Simulation summary

At the LAK on r2SCAN geometries level, an O atom (bonded to 1 In, 1 Ga and 1 Zn; 3.72 Å from the defect) at interstitial H (charge -1; as a hydroxyl; nearest metals Zn at 2.4 Å, Zn at 2.5 Å, In at 2.7 Å, In at 2.8 Å and Ga at 3.2 Å) in amorphous InGaZnO₄ quenched at 270 K/ps (remark: such values missed their lab check; a learned potential made the glass; metals trap two of the electrons, and in HSE06 such forms are almost never as stable as charge +1) shows a quadrupole coupling C_Q of ¹⁷O of 3.48 MHz.
According to r2SCAN with semicore states, an O atom (bonded to 3 Ga at 1.88 to 1.91 Å) in amorphous indium gallium oxide with an atomic In:Ga ratio of 1:5 (defect-free, quenched sample 2) (remark: such values missed their lab check; a learned potential made the glass) has a quadrupole coupling C_Q of ¹⁷O of 6.47 MHz.
At the LAK on r2SCAN geometries level, an O atom (bonded to 3 In at 2.06 to 2.11 Å) in amorphous In-Ga-Zn oxide (In:Ga:Zn = 10:1:1) (defect-free, quenched sample 2) (remark: such values missed their lab check; a learned potential made the glass) shows a quadrupole coupling C_Q of ¹⁷O of 5.71 MHz.
At the LAK on r2SCAN geometries level, an O atom (bonded to 1 In and 3 Zn; 3.74 Å from the defect) at interstitial H (charge +1; as a hydroxyl; nearest metals Zn at 2.3 Å, In at 2.6 Å, In at 2.7 Å, In at 2.8 Å and In at 2.9 Å) in amorphous In-Ga-Zn oxide (In:Ga:Zn = 5:1:3) (remark: such values missed their lab check; a learned potential made the glass; the sign means little, as η is near 1) shows a quadrupole coupling C_Q of ¹⁷O of -1.94 MHz.